{"formula": "NiMnO2F2", "sg": "Cmmm", "xc": "HSE06", "frequency of the highest optical mode at Γ calculated with the HSE06 hybrid functional, neglecting LO–TO splitting [1/cm]": 742, "HSE06 IIR of the most intense line [km/mol per formula unit]": 1805, "summed intensity of all IR-active modes per unit volume with the HSE06 hybrid functional [km/mol per Å³]": 77.59, "fraction of the total IR intensity in the strongest line (HSE06) [%]": 38, "wavenumber of the most intense infrared band calculated with HSE06 [1/cm]": 433}